Calculated properties

WAlO4 (Cmmm, #65) was studied in LDA, where its calculated bandgap equals 0.00 eV.
TiNb3Co7Cu (R3m, #160) (uniaxial strain ε = -1.5% along [11-20]) was studied in r²SCAN, where its lattice parameter a equals 4.734 Å, its unit cell dimension c equals 23.10 Å, its calculated density equals 9.008 g/cc, its mean nearest-neighbour distance equals 2.431 Å, its shortest bond length from Ti to its first coordination sphere equals 2.629 Å and its maximum first-shell bond length around titanium equals 2.889 Å.